Compound, Space group, Method, Volumetric mass density [g cm⁻³], Energy above the lowest-energy combination of other phases [meV per atom], Atomisation energy per atom [eV per atom], measured
zirconium nitride iodide (ZrNI), C2/c, r2SCAN+rVV10, 5.20, -127, 5.74, "ZrNI (FeOCl type, Pmmn): density 5.31 g/cm³ (X-ray density, X-ray powder diffraction)"
Na₃HTe, P6₃/mmc, r2SCAN+rVV10, 3.15, 25, 2.42, -